Simulation summary

Calculations on a Zn atom (bonded to 4 O; 2.57 Å from the defect) at interstitial H (charge -1; as a hydroxyl; nearest metals Zn at 2.3 Å, Zn at 2.6 Å, Zn at 2.6 Å, In at 2.7 Å and Zn at 2.9 Å) in melt-quenched amorphous InGaZnO4 (quench rate 3 K/ps) with r2SCAN (remark: such values missed their lab check; a learned potential made the glass; metals trap two of the electrons, and in HSE06 such forms are almost never as stable as charge +1; includes a lasting rearrangement of the glass) yield a ⁶⁷Zn NMR quadrupolar coupling parameter C_Q of 20.0 MHz and an asymmetry parameter of the nuclear quadrupole interaction of 0.71.